Q: What does r²SCAN give for TaW6 (I4/mmm) (+1.5% biaxial strain in the (001) plane, other dimensions held)?
A: The computed E_gap is 0.0 eV.

Task: estimate the r²SCAN result for NbRuCuAl (Pmmm).
Answer: formation energy from the elements -0.3 eV per atom

Task: estimate the PBE result for Cs3FeF6 (Fm-3m, no. 225).
Answer: maximum spin magnetic moment on a single atom 3.929 μB

Task: estimate the vdW-DF-cx result for TiMo3CN3 (P3m1, no. 156) ((0001) in-plane biaxial strain of -1.6%).
Answer: cell volume per atom 10 Å³/atom

Q: What does rigid-ion Morse (force field) give for ordered Ba0.5Sr0.5TiO3 (Imm2, no. 44) ((010) in-plane biaxial strain of +1.2%) (remark: doubtful)?
A: The energy relative to the unstrained structure is 2.430 meV per atom and the direction-averaged in-plane stress σip (positive for tension) is 2.591 GPa.

Task: estimate the PBE result for ordered Sn0.5Si0.5O2 (Cmmm, no. 65).
Answer: cell volume per atom 10 Å³/atom

Q: What does PBE give for ordered Mg0.5Cd0.5SnS2 (Cmmm, no. 65) (at 8 GPa)?
A: The average DOS within approximately ±0.2 eV of the Fermi level is 0.160 states/eV per atom.

Task: estimate the PBE result for a 2D slab of Sb2SeTe2 (under an in-plane biaxial strain of +1%) (remark: without LO-TO splitting).
Answer: highest Γ-point phonon frequency 173 1/cm

Task: estimate the PBEsol result for CdMnSe2 (P3m1, no. 156) (remark: not the ground state).
Answer: cell volume per atom 26 Å³/atom

Task: estimate the r²SCAN result for 14H-silicon carbide (P3m1, no. 156) ((10-10) biaxial strain, ε∥ = +1.5%, ε⊥ = 0).
Answer: direction-averaged in-plane stress σip (positive for tension) 8.475 GPa

Task: estimate the GW (G0W0@LDA) result for CsBa2PI2 (P-6m2, no. 187).
Answer: computed E_gap 2.0 eV

Q: What does PBEsol give for orthorhombic YBa2Cu3O7 (uniaxial strain ∥ [100]: +1%)?
A: The energy relative to the unstrained structure is 0.399 meV per atom and the σ (uniaxial, tension positive) is 1.364 GPa.

Task: estimate the PBE+D3(BJ) result for PbZrN2 (P3m1, no. 156) (at 6 GPa).
Answer: a 3.462 Å, c-axis lattice parameter 6.808 Å, density ρ 7.673 g/cm3, mean nearest-neighbour distance 2.107 Å, smallest first-neighbour distance of zirconium 2.018 Å and longest center-to-vertex distance in the Zr coordination polyhedron 2.066 Å

Q: What does r²SCAN give for Be2ZnF6 (C222, no. 21) ((001) in-plane biaxial strain of +0.8%)?
A: The a is 5.040 Å, the length of lattice vector b is 9.435 Å, the c-axis lattice parameter is 5.646 Å, the density ρ is 2.442 g/cm3, the mean nearest-neighbour distance is 1.585 Å and the smallest first-neighbour distance of beryllium is 1.544 Å.

Q: What does LDA give for SiCN2H5BrCl2 (Pmm2, no. 25)?
A: The hole conductivity effective mass (directional harmonic mean) is 0.223 m_0.

Q: What does rSCAN give for a 2D slab of AuAlSe2 (under an in-plane biaxial strain of +1.5%) (remark: doubtful)?
A: The electron affinity is 4.7 eV.